{"compound": "trigonal Pt4Se4Te3S", "space_group": "P3m1", "method": "vdW-DF2", "remark": "doubtful: it includes the strain energy of another functional's geometry", "PtSeTe–PtSeS mixing energy (P3m1 endmembers as reference) [meV atom⁻¹]": 2.880}